Calculated properties

At the r²SCAN level, neutral Ir_Te in La6IrTe2 (space group No. 157) (27-atom cell) shows a density of states within about 0.4 eV of the Fermi level of 1.051 states/eV per atom.
According to HSE06, SrGaAlSe4(101) surface (space group No. 125) (7.2 Å film) has a calculated band gap of 2.92 eV.